Task: estimate the RPBE at r2SCAN's lattice result for substitutional Ti on the Si site neighboring the H interstitial in 4H-SiC (4H host, defect with charge +1 and Cs point-group symmetry).
Answer: H–C bond length at the defect 1.094 angstrom

Task: estimate the r²SCAN result for a substitutional Be atom neighboring the H interstitial in C [Fd-3m] (charge state -1, Cs symmetry).
Answer: H–C bond length at the defect 1.124 angstrom, Be–H bond length at the defect 1.219 angstrom and net spin magnetic moment 0 Bohr magnetons